First-principles data

A substitutional carbon impurity at the oxygen site neighboring a substitutional scandium impurity at the zirconium site in baddeleyite (zirconium oxide) (charge +1, spin 1, on the O site with 3 Zr at a mean 2.09 Å, about C1 symmetry, nucleus: Sc with 6 O at 2.03 to 2.22 Å and 1 C at 2.37 Å, part of the defect, 2.37 Å from the atom with the most spin) was studied in PBEsol on HSE06 geometries (remark: transition-metal guests' couplings missed their lab check), where its Fermi contact hyperfine coupling of ⁴⁵Sc equals -7.22 MHz and its anisotropic hyperfine constant b of ⁴⁵Sc (A∥ = a + 2b) equals 5.84 MHz.
the gas-phase oxidative addition Mo(CH2CHCH2)Cp(CO) + HCl → MoH(CH2CHCH2)CpCl(CO) was studied in PW6B95-D3(BJ)//ωB97X-D3(BJ) (remark: the same calculation in ωB97M-V missed its lab check on transition metals' reaction enthalpies; a species has a lower, rearranged form; the path may end in a higher isomer of the product), where its Δ_rH(298 K) equals -130.8 kJ mol⁻¹.
Within ωB97M-V//ωB97X-D3(BJ), the gas-phase ligand exchange WO(CH3)2F2 + Al(CH3)3 → WO(CH3)3F + Al(CH3)2F (remark: not checked against measurements) is found to have a relative enthalpy ΔH of the singlet TS in step 2 of 2 at 298 K (separated reactants as zero) of -77.4 kJ mol⁻¹.
Within LAK on r²SCAN geometries, a Zn atom (bonded to 4 O at 1.97 to 2.08 Å) in amorphous In-Ga-Zn oxide (In:Ga:Zn = 4:1:1) (defect-free, quenched sample 5) (remark: such values missed their lab check; a learned potential made the glass) is found to have an electric quadrupole interaction constant C_Q(⁶⁷Zn) of -13.8 MHz.
Within r²SCAN + transition-state theory with a kT/h prefactor, a Ge dangling bond (backed by two Si and one Ge) near the interface of SiO2 on relaxed Si0.5Ge0.5(001) (0.5 Å into the Si0.5Ge0.5 from interface 2, total charge +1, reaction: Ge-H + H in a bond of the channel → bare Ge + H2) (remark: one path at one site in one model; the same calculation in HSE06 missed its lab check) is found to have a log10 of the ZPE-corrected reverse rate constant in s⁻¹ at 125 °C of 6.8 and a log10 of the ZPE-corrected reverse rate constant in s⁻¹ at 400 °C of 9.5.
Cu on Ga's site in zinc-blende GaAs (F-43m) (net spin 1 μB at charge -1 and 0 μB at charge -2) was studied in HSE06, where its (−1/−2) double acceptor level above the valence band equals 0.52 eV and its (−1/−2) double acceptor level below the conduction band equals 0.83 eV. Measurements on GaAs (F-43m) find a defect level above the valence band of 0.156 eV (for Cu, acceptor, Cu on Ga site, charge transition -/2- tentatively assigned) and a defect level above the valence band of 0.45 eV (for Cu, acceptor, second level (-/=), Ga site).
Within rev-vdW-DF2, the reaction HfF4* + Si* → HfF3* + SiF* on Si-terminated HfSi(210) (axes b < c < a) (remark: this method puts whole depositions too far uphill) is found to have a reaction energy with each species adsorbed separately of 1.04 eV.
Within r2SCAN, the recoil ejection of HfS from the surface of monoclinic HfO₂(1̄11), initially bare, with O replaced by S at 3.1 per nm² (HfS with its bridging ligands kicked collectively along the outward normal, 4 Hf–O + 1 Hf–S + 1 S–Hf bonds to the surface, Hf depth 1.48 Å below the top atom, cell area 1.31 nm², 0 K) is found to have a pre-recoil average Bader net charge of the hafnium atoms bonded to it of 2.51 e, a pre-recoil average Bader net charge of the oxygen atoms bonded to it of -1.30 e and a pre-recoil average Bader net charge of the sulfur atoms bonded to it of -1.16 e.
Within r2SCAN, a Zn atom (with a share of the trapped electrons; neighbours O at 1.94, 2.00 and 2.21 Å; nearest metal Zn at 2.48 Å; 2.31 Å from the defect) at interstitial H (charge -1; as a hydroxyl; nearest metals Zn at 2.3 Å, Zn at 2.4 Å, Zn at 2.6 Å, Zn at 2.7 Å and Ga at 3.0 Å) in amorphous Ga-Zn oxide (Ga:Zn = 1:2) (remark: a learned potential made the glass; metals trap two of the electrons, and in HSE06 such forms are almost never as stable as charge +1; includes a lasting rearrangement of the glass) is found to have an increase in s-electron count within the atomic sphere relative to the same atom without the defect of 0.06.
out-diffusion of H at the γ-TiAl(110) surface terminated by Al (indices of the four-atom cell, the most weakly bound atom of an adsorbed layer of 10.2 H atoms/nm² (7 per cell), with the others left on the surface, from its most stable site up to 2.15 Å deep to that on the surface, no tunneling) was studied in rev-vdW-DF2 + harmonic transition-state theory (remark: not checked against measurements; rough, as the saddle is mainly a motion of other atoms), where its common logarithm of the first-order rate constant (s⁻¹) at 200 °C equals 4.9, its common logarithm of the first-order rate constant (s⁻¹) at 300 °C equals 6.3 and its common logarithm of the first-order rate constant (s⁻¹) at 400 °C equals 7.2.
the reaction Cu(hfac)(vtms)(g) + 1/2 N2H4(g) → Cu(s) + Hhfac(g) + vtms(g) + 1/2 NHNH(g) (Hhfac: hexafluoroacetylacetone (enol), hfac: hexafluoroacetylacetonate, vtms: vinyltrimethylsilane, SiC5H12) was studied in ωB97M(2) with measured sublimation enthalpies (remark: the same calculation in ωB97M-V missed its lab check), where its Δ_rH(298 K) equals 0.96 eV.
SiH2I2 adsorbed on Si(110), with one H on each top Si atom (coverage 0.80 per nm², intact) was studied in r²SCAN+rVV10, where its net Bader charge of the adsorbate equals 0.02 e and its ΔE_vac on adsorption equals -0.04 eV.
Within r²SCAN-D4/SMD//B3LYP-D4, the aqueous cleavage of the Ge-Ge bond of Ge(GeH3)2(OH)-GeH3 (a cluster model of germanium) by HF2⁻ with NH4⁺ (3 further explicit waters, etchant at 1 mol/L, its parts already together, direct path with no adduct) (remark: this method missed its lab check) is found to have a relative Gibbs energy of the pre-reactive complex (25 °C, separated reactants as zero) of 15.2 kJ mol⁻¹, a Gibbs energy of activation Δ‡G at 25 °C for step 1 (germanium–fluorine bond formation, germanium–germanium bond cleavage and hydrogen transfer) referenced to the separated reactants of 126.1 kJ mol⁻¹, a free energy at 25 °C of the bond-cleaved intermediate with a new group on the centre, relative to the isolated reactants of 112.2 kJ mol⁻¹, a free energy of the second transition state (2 hydrogen transfers) with respect to the isolated reactants at 25 °C of 115.1 kJ mol⁻¹ and a relative Gibbs energy of the post-reaction complex (25 °C, separated reactants as zero) of 15.8 kJ mol⁻¹.
Within r²SCAN ΔSCF, a substitutional indium impurity at the gallium site neighboring a gallium self-interstitial in wurtzite gallium(III) nitride (charge +1, atom: Ga with 3 N at 1.90 to 2.13 Å and 5 Ga at 2.24 to 2.64 Å, part of the defect) (remark: such values missed their lab check, which had only other elements) is found to have a Ga 2p core-electron binding energy shift (ΔCEBE) relative to the pristine lattice of 0.45 eV, an initial-state term of ΔE_B(Ga 2p) (defective minus perfect crystal) of 0.98 eV and a screening contribution to the Ga 2p binding-energy shift with respect to the pristine crystal of -0.53 eV.
Within r²SCAN+rVV10, the reaction 1/2 H2(g) → H(surface) on monolayer MoS₂ with 5.7 H per nm² adsorbed (1.40 nm^2 surface supercell) (remark: not checked against measurements; a rebuilt layer, which a real surface needn't reach; its electronic state is in doubt) is found to have a cumulative average reaction energy up to this coverage, starting from zero of 1.06 eV and a mean ΔE_rxn from 2.9 nm⁻² up to this coverage of 1.03 eV.
A surface Si atom (bonded to 3 O, and to O of the adsorbate; 1.6 Å below the adsorbate-free surface's top heavy atom) beside reacted CO (turned into CH2NO (with NH2 from the slab, on Si)) on α-cristobalite SiO₂(101) surface with 4.9 NH₂ groups per nm² (θ = 0.61 nm⁻²) was studied in r²SCAN+rVV10 (remark: one of several forms of this termination; the surface is metastable, as it has a lower form; other products may be lower), where its shortest Si–O bond equals 1.60 Å, its maximum bond distance r_max(Si–O) equals 1.61 Å and its interatomic distance of the Si-O bond (substrate to adsorbate) equals 1.65 Å.